DFT results

We ran hybrid DFT (HSE06) on a vacancy of Sn in rutile SnO2 (P42/mnm) (charge -3, spin 1/2, about C1 symmetry, nucleus: Sn with 6 O at 2.01 to 2.08 Å, 2.06 Å from the atom with the most spin) (remark: the isotropic part lacks core polarization) and found that its A(¹¹⁹Sn) principal value (smallest in magnitude) is 233 MHz, its intermediate-magnitude principal component of the tin-119 hyperfine interaction is 241 MHz and its principal ¹¹⁹Sn hyperfine coupling constant of largest magnitude is 253 MHz.